* YScSe2 (R3m): DFT (r2SCAN) (remark: doubtful) room-temperature resistivity 60.9 μΩ cm
* ScZrCu₂Ga₂ (P6̄m2, hexagonal), at the lattice parameters of YZrCu₂Ga₂: DFT-PBEsol room-temperature resistivity 104.9 μΩ cm
* rutile iridium(IV) oxide, -1% uniaxial strain parallel to [110]: DFT (r2SCAN) room-temperature resistivity 8.3 μΩ cm; vs experiment: unstrained IrO2 (P42/mnm): resistivity 50 μΩ cm (300 K)
* ordered Zr₀.₅Hf₀.₅Ga₃ (P4/mmm, tetragonal): DFT (r2SCAN) room-temperature resistivity 13.6 μΩ cm
* LaScGa₂ (Fm3̄m, cubic): DFT (r2SCAN) room-temperature resistivity 27.3 μΩ cm
* ScRhGa₅ (P4/mmm, tetragonal): DFT-PBEsol room-temperature resistivity 16.6 μΩ cm
* YGeTe (P4/nmm): DFT-PBEsol room-temperature resistivity 48.9 μΩ cm
* MoRh2 (Cmcm): DFT (r2SCAN) room-temperature resistivity 23.2 μΩ cm
* AlLaPt (P4/nmm): DFT (r2SCAN) room-temperature resistivity 30.3 μΩ cm
* Ca₂AlSi (Amm2, orthorhombic), at the lattice parameters of Ca₂GaSi: DFT-PBEsol room-temperature resistivity 37.2 μΩ cm
* NiAu₃ (P6₃/mmc, hexagonal): DFT (r2SCAN) room-temperature resistivity 5.8 μΩ cm
* Pd₂In (R3m, rhombohedral): DFT-PBEsol room-temperature resistivity 8.7 μΩ cm